Simulation summary

Hf hopping along the Cu/TiN coincidence interface (Cu(111) ∥ TiN(111), N-terminated), coincidence-site match of 4:3 surface cells, θ = 30°, TiN strain -2.4%, -2.4%; GGA-PBEsol (remark: the same calculation in r2SCAN missed its lab check; an idealized interface); diffusion barrier of the Hf_CuV_Cu pair along [-101] 3.93 eV; diffusion barrier of the Hf_CuV_Cu pair along [1-21] 3.93 eV
intragranular diffusion of Hf in bulk Cu; GGA-PBEsol (remark: the same calculation in r2SCAN missed its lab check); migration barrier of the Hf_Cu–V_Cu complex 0.70 eV